DFT results

r²SCAN run on InGaZnO4 in the amorphous state, O atom (neighbours Ga at 1.80 Å (which has 4 O), Ga at 1.92 Å (5 O), In at 2.05 Å (6 O); 3.41 Å from the defect) at an O vacancy (charge +2; the missing O was bonded to 2 Ga and 1 Zn; nearest metals Ga at 2.3 Å, Zn at 2.6 Å, Ga at 3.0 Å, Ga at 3.4 Å and Zn at 3.4 Å) (remark: not checked against measurements; a learned potential made the glass; without the cell's charged background, about 0.2 eV higher per unit of positive charge; with the core hole its sign may differ) finished: initial-state O 1s binding-energy shift (relative to its element's mean in the defect-free film) = -0.62 eV, initial-state O 1s binding-energy shift (relative to the same atom without the defect) = -0.49 eV
r²SCAN run on amorphous In-Ga-Zn oxide (In:Ga:Zn = 5:1:3), O atom (bonded to 3 In and 1 Zn; 3.80 Å from the defect) at an O vacancy holding two H (charge +2; as one H on metal and a hydroxyl; the missing O was bonded to 2 In and 1 Zn; nearest metals In at 2.0 Å, In at 2.1 Å, Zn at 2.3 Å, In at 3.2 Å and Zn at 3.3 Å) (remark: not checked against measurements; a learned potential made the glass; without the cell's charged background, about 0.2 eV higher per unit of positive charge; with the core hole its sign may differ) finished: initial-state O 1s binding-energy shift (relative to its element's mean in the defect-free film) = 0.18 eV, initial-state O 1s binding-energy shift (relative to the same atom without the defect) = 0.13 eV